{"compound": "rocksaline MgMoN2", "method": "derived from DFT (r2SCAN)", "energy gap Eg of the r²SCAN calculation used as input to G₀W₀ [eV]": 0.82}
{"compound": "F1 K1 S2 Zr1", "space_group": "P21/m", "method": "r2SCAN+rVV10", "net magnetization [μ_B/atom]": 0.00}
{"compound": "C40 VSi2", "method": "r2SCAN", "theoretical density [g/cm³]": 4.75, "decomposition energy ΔEd (compound minus competing phases) [meV per atom]": -109, "E_coh [eV per atom]": 5.12, "total density of states (TDOS) at EF [per eV per atom]": 0.52, "experiment": "density 4.71 g/cm³ (C40, calculated from X-ray cell)"}
{"compound": "Mg3 S1 Se2", "space_group": "Cc", "method": "r2SCAN+rVV10", "heat of formation [eV per atom]": -1.51}